First-principles data

compound  space group  case  method  result
KAlSiO4  I-4  -  mBJ  median optical transition energy 16.75 eV
La2PbI2  R-3m  (001) biaxial strain, ε = +1%  LDA  median optical transition energy 1.290 eV
rhombohedral double perovskite Ba2BiSbO6  -  +1% (0001) biaxial strain, out-of-plane dimension fixed  r2SCAN  median optical transition energy 7.371 eV; energy relative to the unstrained structure 2.616 meV per atom; mean biaxial stress (tension positive) 3.000 GPa
LaY5Sc2O12  P1  pressurized to 6 GPa  PBEsol  median optical transition energy 8.665 eV
Tl6WO12  R-3  +6.75% shear strain between [11-20] and [0001]  mTASK  median optical transition energy 5.333 eV
ordered Hg0.6Zn0.4S  I-4m2  same cell size and shape as Cd3Zn2S5  PBEsol  median optical transition energy 4.247 eV
germanium monoxide (GeO)  P4/nmm  -  TASK  median optical transition energy 6.658 eV
CdGeMg2O4  Pmm2  -  r2SCAN+rVV10  median optical transition energy 4.801 eV